First-principles data

interstitial H near the interface of monoclinic HfO2(001) on amorphous SiO2, 0.2 Å into the amorphous SiO2 from interface 2, bonded to 1 O at charge +2, bonded to 1 Hf + 1 Si at charge -1 / HSE (remark: one site in one model; a metastable level; includes a wider rearrangement of the stack; its rebonding leaves an atom further out short of a bond; the H stays a proton, with its electrons on the stack's own atoms; this method missed its lab check) / defect level (0/-1) above E_V of a-SiO2: 4.29 eV / (0/-1) charge transition level below the CBM of amorphous SiO2: 3.18 eV